Relaxed structures from a DFT study of these cases:
- a Ga vacancy with added H near the interface of Al2SiO5 on GaN(0001)
- a Ga vacancy near the interface of Al2SiO5 on GaN(0001)

They can include metastable forms and reference structures, such as a clean host or a free molecule. Learned potentials proposed many of the starting structures, and made any amorphous part.

A periodic cell (Al30Ga74H5N75O76Si15, charge +3, net moment 1 μB), relaxed in r2SCAN:
275
Lattice="11.4785 0 0 -0.4415 11.47 0 0.5053 -0.5656 23.5528" pbc="T T T"
N 3.61 0.923 0.045
N 0.495 1.667 0.094
N 2.722 3.962 0.096
N 8.103 5.543 0.082
N 10.303 7.839 0.067
N 7.259 8.609 0.062
N 1.006 10.129 0.067
N 9.402 10.872 0.096
Ga 8.476 0.706 0.537
Ga 5.405 1.495 0.502
Ga 7.594 3.738 0.586
Ga 4.538 4.505 0.572
Ga 1.434 5.292 0.625
Ga 9.899 6.006 0.616
Ga 6.726 6.824 0.629
Ga 3.65 7.525 0.55
Ga 5.868 9.829 0.58
Ga 2.828 10.556 0.608
Ga 2.273 2.193 0.705
Ga 10.729 3.003 0.701
Ga 0.599 8.326 0.668
Ga 8.965 9.076 0.731
Ga -0.31 11.379 0.74
N 8.491 0.682 2.515
N 5.418 1.446 2.492
N 7.619 3.736 2.545
N 5.87 9.883 2.55
N 2.317 2.19 2.634
N 10.715 2.979 2.638
N 4.537 4.487 2.554
N 1.443 5.289 2.585
N 9.856 6.036 2.58
N 6.76 6.809 2.593
N 3.638 7.555 2.564
N 0.58 8.33 2.611
N 2.775 10.619 2.581
N 8.977 9.1 2.654
N -0.324 11.378 2.663
Ga 4.985 6.273 3.144
Ga 6.732 0.191 3.187
Ga 3.668 0.927 3.211
Ga 8.931 2.462 3.197
Ga 5.853 3.223 3.18
Ga 2.771 3.997 3.193
Ga 11.166 4.768 3.235
Ga 8.082 5.519 3.183
Ga 1.893 7.052 3.224
Ga 10.294 7.811 3.244
Ga 7.187 8.599 3.2
Ga 4.103 9.346 3.165
Ga 1.021 10.111 3.25
Ga 9.373 10.895 3.245
Ga 0.556 1.697 3.271
N 5.852 3.229 5.148
N 8.091 5.513 5.146
N 5.002 6.285 5.128
N 6.734 0.184 5.163
N 3.653 0.929 5.188
N 0.56 1.695 5.223
N 8.94 2.458 5.167
N 2.756 3.995 5.157
N 11.168 4.76 5.19
N 1.889 7.056 5.203
N 10.292 7.825 5.208
N 7.19 8.609 5.162
N 4.096 9.353 5.168
N 1.006 10.114 5.215
N 9.384 10.894 5.202
Ga 3.683 7.549 5.636
Ga 6.771 6.804 5.715
Ga 11.592 -0.086 5.841
Ga 8.496 0.686 5.815
Ga 5.412 1.459 5.805
Ga 2.33 2.217 5.818
Ga 10.706 2.975 5.798
Ga 7.615 3.737 5.775
Ga 4.524 4.515 5.776
Ga 1.452 5.262 5.81
Ga 9.847 6.032 5.796
Ga 0.575 8.338 5.842
Ga 8.955 9.105 5.807
Ga 5.861 9.869 5.784
Ga 2.769 10.619 5.82
N 4.462 4.511 7.691
N 6.909 6.843 7.661
N 3.628 7.389 7.742
N 11.581 -0.095 7.818
N 8.493 0.676 7.79
N 5.397 1.468 7.778
N 2.305 2.202 7.802
N 10.7 2.972 7.764
N 7.607 3.737 7.753
N 1.434 5.269 7.781
N 9.87 6.034 7.761
N 0.578 8.35 7.824
N 8.963 9.111 7.781
N 5.843 9.857 7.766
N 2.757 10.581 7.813
H 5.975 6.553 7.994
Ga 8.11 5.511 8.323
Ga 6.723 0.201 8.399
Ga 3.638 0.936 8.408
Ga 0.529 1.696 8.407
Ga 8.943 2.467 8.378
Ga 5.797 3.314 8.352
Ga 2.776 4.015 8.398
Ga 11.161 4.738 8.386
N 4.352 6.588 8.363
Ga 10.27 7.824 8.397
Ga 7.202 8.606 8.381
Ga 9.372 10.879 8.449
Ga 1.772 7.011 8.485
Ga 4.126 9.427 8.479
Ga 0.976 10.135 8.497
N 5.792 3.268 10.319
N 8.057 5.538 10.278
N 7.138 8.565 10.325
N 6.697 0.19 10.38
N 3.613 0.9 10.391
N 0.494 1.7 10.38
N 8.958 2.493 10.358
N 2.757 4.013 10.375
N 11.187 4.772 10.358
N 1.974 7.058 10.425
N 10.311 7.807 10.357
N 4.092 9.273 10.393
N 9.308 10.864 10.443
N 0.939 10.156 10.512
Ga 7.585 3.755 10.807
Ga 5.362 1.465 10.934
Ga 2.273 2.209 10.897
Ga 9.835 6.033 10.893
O 4.996 6.255 10.935
Ga 8.455 0.727 10.988
Ga 10.709 3.016 11.013
Ga 1.462 5.283 11.016
Ga 6.8 6.804 10.959
Ga 0.586 8.316 11.007
Ga 8.922 9.035 11.042
Ga 5.853 9.863 10.989
Ga 11.473 -0.038 11.102
Ga 4.486 4.446 11.102
Ga 2.762 10.583 11.088
Ga 3.669 7.59 11.252
H 8.918 8.701 12.533
O 7.448 3.793 12.678
O 9.725 5.629 12.745
O 8.239 1.118 12.848
O 5.359 1.738 12.823
O 2.18 2.106 12.757
O 6.997 6.586 12.825
O 0.938 8.032 12.811
O 5.819 9.738 12.81
O 3.105 10.184 12.817
O 11 0.503 12.938
O 11.093 3.23 12.921
O 4.093 4.142 12.922
O 1.298 5.478 12.925
O 3.848 7.269 13.201
Al 6.979 2.239 13.413
Al 8.07 5.274 13.405
Al 11.193 4.912 13.494
Al 0.59 1.844 13.571
Al 3.763 2.073 13.657
Al 2.214 6.714 13.929
Al 5.671 7.114 13.924
Al 9.466 0.408 13.965
O 8.161 10.297 14.035
Si 0.36 8.695 14.192
Si 6.524 9.969 14.211
O 0.952 10.191 14.23
Si 2.595 10.582 14.289
O 3.288 0.671 14.547
Si 4.215 4.655 14.466
O 10.284 8.444 14.458
O 5.491 5.576 14.741
O 6.779 8.38 14.745
O 8.448 4.994 15.047
Al 8.691 8.862 14.96
O 7.096 2.478 15.072
O 4.016 3.146 15.123
O 2.953 5.494 15.139
O 11.111 5.301 15.243
O 1.124 7.563 15.154
O 0.738 1.817 15.255
O 5.922 10.955 15.291
O 9.61 0.896 15.576
O 3.186 9.858 15.608
Si 9.676 4.9 16.028
O 8.801 9.401 16.534
Al 1.079 0.781 16.555
Si 6.634 2.53 16.568
Al 0.082 6.809 16.552
O 10.041 3.441 16.686
O 5.269 1.639 16.81
Al 3.56 2.45 16.837
O 0.691 10.539 16.756
Al 6.157 -0.058 16.959
O 1.89 3.519 16.962
Al 2.841 5.103 17.041
O 9.728 6.223 17.006
O 2.734 0.907 17.225
Al 9.456 1.49 17.175
Al 2.825 10.576 17.183
O 6.742 3.929 17.286
O 1.498 6.206 17.438
O 7.556 1.38 17.454
Al 0.249 3.259 17.47
O 11.242 8.177 17.574
O 4.098 3.938 17.746
O 3.92 6.631 17.684
O 11.359 1.446 17.834
O 6.767 6.837 17.798
O 6.708 10.131 17.934
Si 0.482 9.511 17.991
Si 8.316 9.743 17.999
O 4.385 10.81 18.032
O 2.123 9.148 18.181
Al 8.476 6.737 18.338
O 9.418 -0.199 18.38
Si 5.344 6.914 18.537
Al 2.439 7.395 18.456
Al 5.632 4.116 18.633
O 11.312 4.117 18.922
O 8.588 8.435 18.901
O 9.179 2.493 19.008
Al 5.433 10.019 19.238
O 11.384 10.339 19.216
Al 10.865 0.269 19.274
O 8.827 5.238 19.253
O 4.932 8.308 19.27
Al 7.577 1.723 19.424
Si 9.805 4.007 19.495
O 6.245 2.825 19.646
O 5.401 5.608 19.567
O 2.091 6.974 20.049
O 7.048 0.144 20.054
O 10.728 0.95 20.94
O 10.199 3.688 21.111
O 5.346 10.007 21.088
O 7.83 2.111 21.268
O 1.468 2.568 21.315
O 2.345 4.735 21.313
O 9.388 7.276 21.315
O 8.037 9.848 21.332
O 1.788 -0.37 21.353
O 4.668 2.675 21.418
O 6.362 7.514 21.356
O 2.934 9.018 21.398
Si 6.307 2.976 21.509
O 6.746 4.519 21.504
Al 5.69 5.889 21.526
O 0.275 6.002 21.455
Si 2.441 6.364 21.494
O 4.072 6.678 21.524
O 0.236 8.645 21.458
Si 6.751 10.784 21.502
Al 0.494 4.22 21.577
Al 4.613 8.433 21.577
Al 9.533 2.123 21.693
Al 7.946 8.136 21.713
Al 0.89 1 21.793
Al 3.093 3.221 21.795
Si 1.527 9.583 21.84
Si 10.882 7.302 21.855
H 4.056 0.351 22.577
H 8.549 4.992 22.613
H 9.916 10.234 22.629
N 7.199 -0.341 23.266
N 6.368 2.681 23.4
N 2.327 6.519 23.381
N 9.498 1.927 23.526
N 11.698 4.155 23.508
N 4.646 8.736 23.529
N 5.5 5.715 23.55

A periodic cell (Al30Ga74H5N75O76Si15, charge +2), relaxed in r2SCAN:
275
Lattice="11.4785 0 0 -0.4415 11.47 0 0.5053 -0.5656 23.5528" pbc="T T T"
N 3.607 0.918 0.042
N 0.493 1.66 0.092
N 2.719 3.959 0.095
N 8.098 5.54 0.088
N 10.297 7.834 0.072
N 7.252 8.599 0.07
N 1.003 10.123 0.067
N 9.399 10.862 0.098
Ga 8.477 0.7 0.536
Ga 5.402 1.492 0.502
Ga 7.593 3.73 0.587
Ga 4.535 4.503 0.578
Ga 1.434 5.29 0.634
Ga 9.895 6.001 0.627
Ga 6.716 6.816 0.647
Ga 3.644 7.523 0.561
Ga 5.861 9.821 0.594
Ga 2.825 10.552 0.618
Ga 2.272 2.189 0.708
Ga 10.731 2.997 0.703
Ga 0.596 8.32 0.677
Ga 8.957 9.068 0.743
Ga -0.313 11.372 0.746
N 8.489 0.671 2.509
N 5.413 1.44 2.485
N 7.618 3.722 2.541
N 2.315 2.184 2.633
N 10.716 2.971 2.634
N 4.533 4.484 2.55
N 1.444 5.285 2.587
N 9.851 6.027 2.587
N 6.747 6.798 2.611
N 3.629 7.553 2.555
N 0.572 8.323 2.614
N 5.862 9.875 2.557
N 2.77 10.612 2.581
N 8.963 9.088 2.665
N -0.33 11.369 2.666
Ga 6.728 0.187 3.188
Ga 3.665 0.919 3.218
Ga 8.935 2.448 3.196
Ga 5.846 3.218 3.183
Ga 2.773 3.991 3.207
Ga 11.17 4.76 3.24
Ga 8.076 5.502 3.189
Ga 4.957 6.271 3.171
Ga 1.894 7.05 3.245
Ga 7.171 8.591 3.219
Ga 4.091 9.334 3.194
Ga 0.557 1.689 3.276
Ga 10.289 7.804 3.257
Ga 1.018 10.102 3.261
Ga 9.368 10.884 3.254
N 5.85 3.219 5.135
N 4.961 6.283 5.137
N 6.735 0.186 5.153
N 3.649 0.923 5.185
N 0.561 1.681 5.222
N 8.955 2.431 5.156
N 2.76 3.988 5.16
N 11.17 4.747 5.189
N 8.08 5.485 5.154
N 1.88 7.056 5.196
N 10.274 7.815 5.218
N 7.162 8.595 5.197
N 4.085 9.349 5.166
N 1 10.103 5.218
N 9.378 10.87 5.208
Ga 6.734 6.776 5.67
Ga 11.59 -0.1 5.844
Ga 8.495 0.666 5.823
Ga 5.405 1.456 5.809
Ga 2.334 2.214 5.829
Ga 10.713 2.963 5.802
Ga 7.614 3.688 5.765
Ga 4.527 4.504 5.835
Ga 1.461 5.264 5.813
Ga 9.842 6.014 5.79
Ga 3.659 7.557 5.776
Ga 8.933 9.085 5.827
Ga 5.833 9.885 5.796
Ga 2.765 10.613 5.841
Ga 0.568 8.324 5.856
N 6.872 6.457 7.646
N 7.633 3.567 7.729
N 4.52 4.502 7.721
N 9.87 5.999 7.748
N 3.603 7.61 7.733
N 11.58 -0.105 7.817
N 8.506 0.625 7.797
N 5.379 1.467 7.772
N 2.307 2.203 7.802
N 10.722 2.962 7.767
N 1.467 5.279 7.775
N 0.556 8.33 7.83
N 8.916 9.078 7.801
N 5.791 9.985 7.759
N 2.746 10.597 7.823
H 4.243 6.872 8.042
Ga 5.784 3.293 8.344
Ga 8.216 5.252 8.341
Ga 6.701 0.265 8.416
Ga 3.632 0.926 8.407
Ga 0.552 1.688 8.408
Ga 8.991 2.385 8.39
Ga 2.835 4.027 8.376
Ga 11.216 4.733 8.383
Ga 1.895 7.046 8.432
Ga 10.257 7.795 8.406
Ga 4.093 9.337 8.448
Ga 7.148 8.936 8.529
Ga 0.983 10.119 8.485
Ga 9.397 10.857 8.465
N 6.39 7.123 8.576
N 8.105 5.476 10.248
N 5.805 3.268 10.325
N 6.703 0.221 10.404
N 3.618 0.913 10.398
N 0.509 1.703 10.383
N 8.98 2.473 10.367
N 2.758 4.013 10.364
N 11.205 4.77 10.353
N 1.972 7.068 10.407
N 10.306 7.801 10.353
N 7.204 8.698 10.444
N 4.109 9.303 10.405
N 0.946 10.156 10.508
N 9.34 10.876 10.453
Ga 6.752 6.804 10.659
Ga 7.594 3.727 10.819
O 4.922 6.264 10.809
Ga 5.359 1.483 10.947
Ga 2.282 2.223 10.895
Ga 9.842 6.027 10.878
Ga 8.47 0.719 11.001
Ga 10.725 3.02 11.009
Ga 1.479 5.297 10.991
Ga 0.588 8.311 10.981
Ga 11.499 -0.03 11.106
Ga 4.486 4.46 11.064
Ga 8.977 9.056 11.108
Ga 5.829 9.91 11.055
Ga 2.77 10.592 11.073
Ga 3.657 7.611 11.214
H 9.159 8.773 12.594
O 7.468 3.785 12.685
O 9.727 5.653 12.729
O 6.966 6.587 12.659
O 5.367 1.74 12.844
O 2.179 2.129 12.763
O 0.926 8.051 12.799
O 3.096 10.251 12.823
O 8.246 1.111 12.863
O 11.094 3.249 12.924
O 4.104 4.149 12.9
O 1.305 5.493 12.915
O 5.778 9.753 12.87
O 11.013 0.517 12.952
O 3.858 7.278 13.16
Al 8.042 5.323 13.34
Al 6.992 2.241 13.421
Al 11.193 4.939 13.472
Al 0.59 1.869 13.578
Al 3.766 2.098 13.652
Al 5.7 7.125 13.803
Al 2.239 6.722 13.903
Al 9.477 0.403 13.97
O 8.178 10.286 14.037
Si 0.38 8.698 14.194
Si 6.545 9.953 14.239
O 0.952 10.202 14.245
Si 2.59 10.622 14.296
Si 4.248 4.677 14.435
O 10.321 8.416 14.542
O 3.259 0.717 14.573
O 5.528 5.604 14.671
O 6.827 8.345 14.706
O 8.432 5.062 14.997
Al 8.707 8.844 14.965
O 7.12 2.473 15.082
O 4.052 3.173 15.114
O 2.989 5.512 15.121
O 1.168 7.57 15.141
O 11.103 5.325 15.228
O 0.707 1.849 15.274
O 5.956 10.923 15.339
O 9.608 0.876 15.587
O 3.193 9.902 15.613
Si 9.648 4.927 15.989
Al 0.082 6.82 16.517
O 8.766 9.404 16.537
Al 1.075 0.787 16.551
Si 6.627 2.526 16.568
O 10.007 3.456 16.632
O 5.262 1.635 16.802
Al 3.556 2.46 16.814
O 0.7 10.548 16.761
O 1.892 3.535 16.915
Al 6.159 -0.057 16.985
Al 2.845 5.112 17.014
O 9.711 6.236 16.988
O 2.725 0.925 17.236
Al 9.444 1.488 17.175
Al 2.819 10.594 17.192
O 6.729 3.928 17.283
Al 0.234 3.265 17.379
O 1.497 6.213 17.415
O 7.542 1.374 17.465
O 11.247 8.18 17.559
O 4.087 3.938 17.744
O 3.919 6.63 17.679
O 11.347 1.452 17.817
O 6.763 6.838 17.809
Si 0.483 9.511 17.987
Si 8.31 9.74 18.011
O 6.701 10.129 17.972
O 4.377 10.819 18.052
O 2.124 9.149 18.181
Al 8.477 6.735 18.33
O 9.413 -0.201 18.387
Al 2.432 7.39 18.446
Si 5.337 6.909 18.54
Al 5.619 4.112 18.633
O 11.307 4.116 18.844
O 8.597 8.43 18.903
O 9.179 2.494 18.984
O 8.835 5.237 19.244
Al 5.415 10.006 19.248
O 11.381 10.341 19.21
Al 10.866 0.277 19.263
O 4.916 8.299 19.275
Al 7.58 1.73 19.43
Si 9.822 4.007 19.459
O 6.244 2.827 19.645
O 5.391 5.603 19.568
O 2.087 6.967 20.041
O 7.053 0.162 20.082
O 10.732 0.952 20.932
O 10.229 3.684 21.076
O 5.342 10.005 21.089
O 7.846 2.143 21.261
O 1.471 2.564 21.319
O 2.341 4.734 21.313
O 9.383 7.269 21.323
O 8.031 9.836 21.335
O 1.786 -0.377 21.35
O 4.67 2.69 21.414
O 6.355 7.513 21.357
O 2.927 9.011 21.396
Si 6.311 2.985 21.51
O 6.747 4.528 21.502
Al 5.682 5.888 21.534
O 0.276 6.002 21.457
Si 2.433 6.365 21.491
O 4.065 6.676 21.522
O 0.229 8.642 21.46
Si 6.75 10.779 21.509
Al 0.5 4.22 21.589
Al 4.607 8.43 21.585
Al 9.546 2.134 21.687
Al 7.94 8.126 21.723
Al 0.892 0.996 21.792
Al 3.094 3.223 21.798
Si 1.522 9.577 21.844
Si 10.877 7.298 21.862
H 4.05 0.341 22.574
H 8.538 4.996 22.62
H 9.916 10.218 22.631
N 7.198 -0.346 23.268
N 6.367 2.679 23.394
N 2.322 6.517 23.38
N 9.502 1.924 23.518
N 11.695 4.152 23.51
N 5.494 5.714 23.549
N 4.641 8.733 23.528

A periodic cell (Al30Ga74H5N75O76Si15, charge +2), relaxed in r2SCAN:
275
Lattice="11.4785 0 0 -0.4415 11.47 0 0.5053 -0.5656 23.5528" pbc="T T T"
N 3.605 0.924 0.041
N 0.491 1.666 0.093
N 2.717 3.965 0.1
N 8.096 5.546 0.092
N 10.298 7.838 0.071
N 7.252 8.606 0.069
N 1.003 10.128 0.064
N 9.4 10.87 0.094
Ga 8.476 0.707 0.534
Ga 5.4 1.497 0.5
Ga 7.593 3.739 0.592
Ga 4.533 4.511 0.581
Ga 1.431 5.298 0.637
Ga 9.892 6.008 0.632
Ga 6.716 6.824 0.647
Ga 3.644 7.53 0.558
Ga 5.859 9.828 0.587
Ga 2.824 10.556 0.616
Ga 2.269 2.194 0.709
Ga 10.73 3.004 0.705
Ga 0.596 8.326 0.677
Ga 8.96 9.075 0.738
Ga -0.312 11.377 0.744
N 8.488 0.682 2.508
N 5.411 1.45 2.485
N 3.626 7.562 2.547
N 5.858 9.889 2.545
N 2.312 2.19 2.635
N 10.714 2.981 2.638
N 7.616 3.737 2.553
N 4.53 4.495 2.559
N 1.438 5.294 2.59
N 9.843 6.035 2.595
N 6.744 6.812 2.611
N 0.573 8.328 2.612
N 2.767 10.618 2.577
N 8.97 9.098 2.657
N -0.328 11.376 2.663
Ga 6.726 0.195 3.183
Ga 3.662 0.921 3.215
Ga 8.934 2.458 3.197
Ga 5.844 3.224 3.177
Ga 2.763 3.998 3.198
Ga 11.164 4.771 3.247
Ga 8.066 5.522 3.2
Ga 4.953 6.291 3.172
Ga 7.174 8.613 3.207
Ga 4.089 9.339 3.197
Ga 9.37 10.894 3.249
Ga 0.553 1.694 3.276
Ga 1.898 7.061 3.255
Ga 10.292 7.813 3.26
Ga 1.018 10.106 3.264
N 6.733 0.205 5.148
N 5.845 3.228 5.143
N 4.959 6.297 5.138
N 3.646 0.927 5.182
N 0.556 1.69 5.224
N 8.95 2.447 5.16
N 2.753 3.991 5.164
N 11.159 4.759 5.2
N 8.061 5.51 5.186
N 1.882 7.058 5.194
N 10.277 7.819 5.219
N 7.169 8.629 5.165
N 4.085 9.356 5.153
N 0.998 10.106 5.219
N 9.38 10.888 5.2
Ga 4.522 4.52 5.743
Ga 6.725 6.822 5.669
Ga 11.591 -0.097 5.847
Ga 8.493 0.675 5.819
Ga 5.399 1.457 5.803
Ga 2.328 2.21 5.819
Ga 10.711 2.974 5.808
Ga 7.614 3.705 5.766
Ga 1.454 5.282 5.816
Ga 9.832 6.03 5.808
Ga 8.941 9.099 5.811
Ga 5.823 9.898 5.789
Ga 2.767 10.608 5.847
Ga 3.656 7.574 5.864
Ga 0.576 8.323 5.871
N 6.654 7.168 7.646
N 7.638 3.582 7.73
N 4.487 4.47 7.707
N 3.649 7.594 7.745
N 5.77 10.01 7.748
N 11.577 -0.097 7.821
N 8.501 0.633 7.794
N 5.37 1.503 7.77
N 2.311 2.212 7.798
N 10.723 2.975 7.775
N 1.457 5.291 7.779
N 9.829 6.009 7.77
N 0.551 8.324 7.841
N 8.941 9.095 7.782
N 2.737 10.626 7.82
H 4.62 5.443 8.004
Ga 6.691 0.262 8.409
Ga 3.63 0.921 8.415
Ga 0.546 1.687 8.411
Ga 8.999 2.378 8.393
Ga 5.831 3.271 8.376
Ga 2.741 4.002 8.4
Ga 11.206 4.756 8.393
Ga 8.234 5.218 8.431
Ga 1.989 7.072 8.414
Ga 10.263 7.807 8.417
Ga 7.135 8.888 8.413
Ga 4.066 9.285 8.413
Ga 0.986 10.115 8.478
Ga 9.39 10.857 8.464
N 6.617 6.321 8.554
N 5.819 3.266 10.335
N 8.181 5.439 10.345
N 7.143 8.62 10.313
N 6.703 0.211 10.391
N 3.623 0.913 10.4
N 0.508 1.688 10.386
N 8.989 2.45 10.37
N 2.765 3.998 10.369
N 11.223 4.761 10.364
N 1.976 7.058 10.409
N 10.313 7.804 10.373
N 4.093 9.3 10.393
N 0.949 10.155 10.51
N 9.323 10.842 10.461
Ga 6.757 6.754 10.651
O 4.924 6.229 10.804
Ga 2.281 2.203 10.906
Ga 7.618 3.697 10.861
Ga 9.893 6.032 10.931
Ga 8.466 0.696 11.004
Ga 5.365 1.462 10.958
Ga 10.733 3.011 11.015
Ga 1.49 5.299 10.997
Ga 0.608 8.309 10.978
Ga 5.827 9.875 10.99
Ga 11.49 -0.053 11.104
Ga 4.487 4.439 11.096
Ga 8.909 9.01 11.062
Ga 2.777 10.582 11.073
Ga 3.669 7.598 11.181
H 8.905 8.66 12.552
O 7.476 3.772 12.714
O 6.959 6.562 12.655
O 5.369 1.742 12.848
O 2.183 2.118 12.77
O 9.755 5.654 12.773
O 0.977 8.055 12.803
O 5.818 9.784 12.813
O 3.122 10.285 12.829
O 11.014 0.508 12.949
O 8.248 1.109 12.861
O 11.103 3.237 12.93
O 4.097 4.134 12.916
O 1.315 5.486 12.922
O 3.872 7.273 13.15
Al 8.055 5.32 13.348
Al 6.994 2.227 13.438
Al 11.216 4.921 13.498
Al 0.594 1.853 13.581
Al 3.77 2.102 13.663
Al 5.697 7.113 13.796
Al 2.24 6.74 13.892
Al 9.482 0.403 13.968
O 8.183 10.295 14.027
Si 0.394 8.708 14.185
Si 6.548 9.961 14.201
O 0.969 10.212 14.24
Si 2.605 10.634 14.302
Si 4.243 4.68 14.449
O 10.319 8.454 14.463
O 3.269 0.728 14.596
O 5.527 5.6 14.679
O 6.817 8.352 14.673
Al 8.708 8.843 14.928
O 8.434 5.062 15.01
O 7.125 2.467 15.095
O 4.05 3.177 15.127
O 2.985 5.521 15.125
O 1.154 7.571 15.144
O 11.116 5.309 15.25
O 0.711 1.841 15.276
O 5.953 10.925 15.308
O 9.611 0.877 15.584
O 3.2 9.904 15.617
Si 9.651 4.922 15.999
Al 0.09 6.812 16.529
O 8.773 9.37 16.514
Al 1.077 0.784 16.558
Si 6.627 2.523 16.577
O 10.004 3.448 16.642
O 5.263 1.63 16.802
Al 3.555 2.455 16.821
O 0.698 10.544 16.759
O 1.891 3.532 16.92
Al 6.159 -0.068 16.962
Al 2.846 5.11 17.018
O 9.719 6.232 16.995
O 2.724 0.921 17.25
Al 9.445 1.485 17.172
Al 2.825 10.592 17.197
O 6.726 3.926 17.291
Al 0.234 3.262 17.389
O 1.503 6.212 17.425
O 7.545 1.372 17.469
O 11.249 8.178 17.56
O 3.923 6.63 17.683
O 11.347 1.451 17.821
O 4.085 3.934 17.753
O 6.767 6.835 17.807
O 6.708 10.123 17.945
Si 0.485 9.509 17.987
Si 8.317 9.73 17.984
O 4.387 10.816 18.046
O 2.126 9.149 18.182
Al 8.48 6.735 18.329
O 9.423 -0.213 18.362
Si 5.343 6.91 18.54
Al 2.44 7.392 18.451
Al 5.616 4.112 18.639
O 11.305 4.114 18.852
O 8.6 8.431 18.894
O 9.178 2.49 18.993
O 8.833 5.235 19.245
Al 5.433 10.011 19.239
O 11.385 10.339 19.212
Al 10.863 0.27 19.262
O 4.927 8.304 19.272
Al 7.576 1.729 19.428
Si 9.818 4.004 19.465
O 6.24 2.825 19.65
O 5.395 5.606 19.57
O 2.087 6.971 20.045
O 7.063 0.151 20.067
O 10.727 0.95 20.932
O 10.223 3.685 21.082
O 5.346 10.009 21.084
O 7.838 2.132 21.265
O 1.467 2.569 21.322
O 2.341 4.737 21.315
O 9.383 7.272 21.32
O 8.035 9.84 21.337
O 1.783 -0.372 21.351
O 4.668 2.691 21.421
O 6.357 7.515 21.356
O 2.928 9.019 21.39
Si 6.309 2.985 21.514
O 6.748 4.528 21.504
Al 5.685 5.892 21.534
O 0.269 6.002 21.454
Si 2.438 6.367 21.494
O 4.068 6.681 21.52
O 0.231 8.643 21.459
Si 6.753 10.782 21.505
Al 0.496 4.223 21.591
Al 4.608 8.436 21.579
Al 9.54 2.133 21.687
Al 7.941 8.13 21.723
Al 0.887 1 21.792
Al 3.091 3.226 21.802
Si 1.522 9.581 21.841
Si 10.877 7.3 21.861
H 4.047 0.348 22.574
H 8.54 5.001 22.624
H 9.916 10.227 22.628
N 7.197 -0.338 23.264
N 6.366 2.686 23.4
N 2.322 6.521 23.378
N 9.499 1.932 23.52
N 11.692 4.159 23.514
N 5.494 5.719 23.549
N 4.641 8.739 23.521
